| compound | system | method | remark | result |
|---|---|---|---|---|
| 3-atom indium cluster supported on β-Si3N4(10-10) bearing 4.5 NH2 and 4.5 NH per square nanometre | lowest form found, unreacted with the surface | r²SCAN+rVV10 | this method missed its lab check; the flat form isn't level | binding energy per atom against isolated adatoms (positive if bound) 0.67 eV; binding energy per atom against free atoms (positive if bound) 1.56 eV |
| 5-atom Ni cluster on CH3-terminated Si(111), with one CH3 per top-layer Si atom | lowest form found, unreacted with the surface | DFT-PBEsol | the same calculation in r2SCAN+rVV10 missed its lab check; an atom lies within the surface; the lowest form lies wholly beneath the top layer; a larger cell may hold a lower, longer shape | binding energy per atom against isolated adatoms (positive if bound) 0.29 eV; energy to detach one atom as an isolated adatom 0.40 eV; energy per atom relative to the bulk metal 0.20 eV; energy to split into adsorbed clusters of 3 and 2 atoms 0.86 eV |